Q: What does r2SCAN give for Zr2FeH5 (space group Cmcm)?
A: The ρ is 5.89 g cm⁻³, the E_compound − E_competing phases is 43 meV/atom, the cohesive energy of the solid is 3.90 eV/atom and the DOS at the Fermi level is 0.27 per eV per atom.

Task: estimate the r2SCAN result for GdRe4GeSi (space group P2/m).
Answer: ρ 14.54 g cm⁻³, E_compound − E_competing phases 13 meV/atom, cohesive energy of the solid 6.49 eV/atom and DOS at the Fermi level 0.42 per eV per atom

Q: What does PBE give for BaHf2O5 (space group Cmmm)?
A: The ρ is 8.27 g cm⁻³, the E_compound − E_competing phases is 83 meV/atom and the cohesive energy of the solid is 7.08 eV/atom.

Q: What does r2SCAN+U+rVV10 give for KMnO2 (space group C2/m)?
A: The ρ is 4.09 g cm⁻³.

Task: estimate the r2SCAN+D4 result for BiAsI2Br4 (space group P-1).
Answer: ρ 4.85 g cm⁻³

Q: What does r2SCAN+rVV10 give for MgCl2·H2O (space group Pnma)?
A: The ρ is 2.10 g cm⁻³, the E_compound − E_competing phases is -7 meV/atom and the cohesive energy of the solid is 3.69 eV/atom.

Q: What does r2SCAN give for orthorhombic EuNbO3?
A: The ρ is 7.51 g cm⁻³, the E_compound − E_competing phases is 22 meV/atom, the cohesive energy of the solid is 6.49 eV/atom and the DOS at the Fermi level is 0.33 per eV per atom.

Task: estimate the r2SCAN+rVV10 result for BaPt3ZnSi4 (space group Cmcm).
Answer: ρ 9.37 g cm⁻³, E_compound − E_competing phases 30 meV/atom, cohesive energy of the solid 5.29 eV/atom and DOS at the Fermi level 0.25 per eV per atom

Task: estimate the r2SCAN result for elpasolite Cs2KEuF6.
Answer: ρ 4.38 g cm⁻³, E_compound − E_competing phases -22 meV/atom and cohesive energy of the solid 4.35 eV/atom

Q: What does r2SCAN+rVV10 give for La2O(CN2)2 (space group C2/c)?
A: The ρ is 5.03 g cm⁻³, the E_compound − E_competing phases is 52 meV/atom and the cohesive energy of the solid is 6.57 eV/atom.

Task: estimate the r2SCAN result for potassium scandium tungstate (space group C2/c).
Answer: ρ 6.49 g cm⁻³ and cohesive energy of the solid 6.33 eV/atom

Task: estimate the r2SCAN result for Sr2Bi2Ni3O12 (space group P312).
Answer: ρ 5.91 g cm⁻³, E_compound − E_competing phases 68 meV/atom and cohesive energy of the solid 4.41 eV/atom

Task: estimate the r2SCAN+U result for LiMoF4 (space group P21/c).
Answer: ρ 4.13 g cm⁻³ and E_compound − E_competing phases 15 meV/atom

Q: What does r2SCAN+U give for NiTcO3 (space group R3c)?
A: The ρ is 6.51 g cm⁻³.

Task: estimate the r2SCAN result for TiNi6Sb (space group P4/mmm).
Answer: ρ 9.04 g cm⁻³, E_compound − E_competing phases 24 meV/atom, cohesive energy of the solid 4.67 eV/atom and DOS at the Fermi level 0.45 per eV per atom

Task: estimate the PBE result for silver(II) oxide (space group P63/mmc).
Answer: ρ 7.95 g cm⁻³, E_compound − E_competing phases 217 meV/atom, cohesive energy of the solid 2.71 eV/atom and DOS at the Fermi level 0.81 per eV per atom
Experiment gives AgO (P21/c) a density of 7.44 g/cm³ (298 K).

Task: estimate the r2SCAN result for Fe5Ir3 (space group Im-3m).
Answer: ρ 13.45 g cm⁻³, E_compound − E_competing phases 7 meV/atom, cohesive energy of the solid 5.76 eV/atom and DOS at the Fermi level 0.29 per eV per atom

Q: What does r2SCAN+rVV10 give for CsCaBiCl6 (space group P312)?
A: The ρ is 3.04 g cm⁻³, the E_compound − E_competing phases is 38 meV/atom and the cohesive energy of the solid is 3.51 eV/atom.

Q: What does r2SCAN+rVV10 give for CsAgCl3 (space group Pm-3m)?
A: The ρ is 4.34 g cm⁻³, the E_compound − E_competing phases is -39 meV/atom, the cohesive energy of the solid is 2.99 eV/atom and the DOS at the Fermi level is 0.25 per eV per atom.

Q: What does r2SCAN give for LiFe3OsO8 (space group Cm)?
A: The ρ is 5.49 g cm⁻³, the E_compound − E_competing phases is 152 meV/atom and the cohesive energy of the solid is 5.01 eV/atom.

Q: What does r2SCAN+rVV10 give for BeSiTe3 (space group C2/m)?
A: The ρ is 4.47 g cm⁻³, the E_compound − E_competing phases is 68 meV/atom and the cohesive energy of the solid is 3.39 eV/atom.

Q: What does PBEsol give for SrRh3Ga2 (space group P6/mmm)?
A: The ρ is 8.56 g cm⁻³ and the DOS at the Fermi level is 0.49 per eV per atom.

Task: estimate the r2SCAN result for Y2Th4O11 (space group Cm).
Answer: ρ 8.25 g cm⁻³, E_compound − E_competing phases 119 meV/atom and cohesive energy of the solid 7.70 eV/atom

Task: estimate the r2SCAN result for Ca6MgCu2 (space group Immm).
Answer: ρ 2.32 g cm⁻³, E_compound − E_competing phases 26 meV/atom, cohesive energy of the solid 2.50 eV/atom and DOS at the Fermi level 0.91 per eV per atom